First-principles data

PBEsol on HSE06 bands with spin–orbit coupling run on AlInPAs in P3m1, uniaxial strain ε = -3% along [1-100] (remark: doubtful) finished: electron mobility parallel to the applied stress at 300 K = 116.1 cm2/V·s
PBEsol on HSE06 bands with spin–orbit coupling run on HfSiC2 in P3m1, uniaxial strain ε = -1% along [0001] finished: electron mobility parallel to the applied stress at 300 K = 137.3 cm2/V·s, direction-averaged hole drift mobility at 300 K = 12.61 cm2/V·s, hole mobility along the stress direction at 300 K = 10.86 cm2/V·s, μp (⊥ stress, avg., 300 K) = 13.48 cm2/V·s